Computed values

* amorphous InGaZnO4, O atom (bonded to 1 Ga and 3 Zn at 1.84 to 2.22 Å), defect-free, quenched sample 5: HSE06 on r2SCAN geometries (remark: such values missed their lab check; a learned potential made the glass) quadrupole coupling C_Q of ¹⁷O -2.39 MHz
* amorphous In-Ga-Zn oxide (In:Ga:Zn = 2:1:2), O atom (bonded to 4 In at 2.11 to 2.28 Å), defect-free, quenched sample 2: HSE06 on r2SCAN geometries (remark: such values missed their lab check; a learned potential made the glass) quadrupole coupling C_Q of ¹⁷O -1.64 MHz
* Ga$_2$O$_3$ with an amorphous structure, O atom (bonded to 3 Ga; 2.96 Å from the defect) (the lower in coupling of 2 such) at an O vacancy (charge 0; the missing O was bonded to 3 Ga; nearest metals Ga at 1.3 Å, Ga at 1.7 Å, Ga at 3.0 Å, Ga at 3.2 Å and Ga at 3.3 Å): HSE06 on r2SCAN geometries (remark: such values missed their lab check; a learned potential made the glass; includes a lasting rearrangement of the glass) quadrupole coupling C_Q of ¹⁷O 5.37 MHz
* amorphous In-Ga-Zn oxide (In:Ga:Zn = 1:1:4), O atom (bonded to 3 In and 1 Zn; 2.74 Å from the defect) at an O vacancy holding one H (charge -1; as H on metal; the missing O was bonded to 1 In and 3 Zn; nearest metals Zn at 1.6 Å, Zn at 1.8 Å, In at 2.0 Å, Zn at 2.1 Å and Zn at 3.5 Å): LAK on r2SCAN geometries (remark: such values missed their lab check; a learned potential made the glass; it may ionize in a larger cell; metals trap two of the electrons, and in HSE06 such forms are almost never as stable as charge +1) quadrupole coupling C_Q of ¹⁷O 1.90 MHz
* amorphous In-Ga-Zn-O (In:Ga:Zn = 2:2:1), O atom (of a hydroxyl; neighbours In at 2.17 Å (which has 6 O), In at 2.26 Å (5 O), In at 2.46 Å (6 O); H at 0.988 Å; 0.99 Å from the defect) at interstitial H (charge -1; as a hydroxyl; nearest metals Zn at 2.5 Å, In at 2.6 Å, In at 2.6 Å, Zn at 2.9 Å and Ga at 3.0 Å): HSE06 on r2SCAN geometries (remark: such values missed their lab check; a learned potential made the glass; metals trap two of the electrons, and in HSE06 such forms are almost never as stable as charge +1; includes a lasting rearrangement of the glass) quadrupole coupling C_Q of ¹⁷O -5.66 MHz, field-gradient asymmetry η 0.80
* amorphous In-Ga-Zn-O (In:Ga:Zn = 1:2:1), O atom (bonded to 1 In and 2 Ga; 3.06 Å from the defect) at an O vacancy (charge 0; the missing O was bonded to 1 In and 2 Ga; nearest metals In at 1.6 Å, Ga at 1.7 Å, Ga at 2.9 Å, In at 3.1 Å and Zn at 3.4 Å): HSE06 on r2SCAN geometries (remark: such values missed their lab check; a learned potential made the glass; includes a lasting rearrangement of the glass) quadrupole coupling C_Q of ¹⁷O 4.92 MHz
* amorphous indium-zinc oxide (1:2 In:Zn), O atom (bonded to 4 In; 2.78 Å from the defect) at an O vacancy holding one H (charge +1; as H on metal; the missing O was bonded to 1 In and 3 Zn; nearest metals Zn at 1.6 Å, Zn at 2.3 Å, In at 2.3 Å, Zn at 2.9 Å and Zn at 3.6 Å): LAK on r2SCAN geometries (remark: such values missed their lab check; a learned potential made the glass; includes a lasting rearrangement of the glass) quadrupole coupling C_Q of ¹⁷O 2.00 MHz
* amorphous In-Ga-Zn-O (In:Ga:Zn = 1:3:2), O atom (bonded to 1 In, 1 Ga and 1 Zn at 1.81 to 2.11 Å) (the lower in coupling of 2 such), pristine structure from quench run 7: r2SCAN with semicore states (remark: such values missed their lab check; a learned potential made the glass) quadrupole coupling C_Q of ¹⁷O 5.30 MHz
* amorphous In-Ga-Zn-O (In:Ga:Zn = 2:1:1), O atom (bonded to 1 In, 1 Ga and 2 Zn; 3.67 Å from the defect) at an O vacancy holding one H (charge -1; as H on metal; the missing O was bonded to 1 Ga and 2 Zn; nearest metals Zn at 1.6 Å, Ga at 1.6 Å, Zn at 2.2 Å, Zn at 2.6 Å and In at 3.3 Å): r2SCAN (remark: such values missed their lab check; a learned potential made the glass; the structure isn't a minimum in HSE06; it may ionize in a larger cell; metals trap two of the electrons, and in HSE06 such forms are almost never as stable as charge +1) quadrupole coupling C_Q of ¹⁷O -3.51 MHz, field-gradient asymmetry η 0.48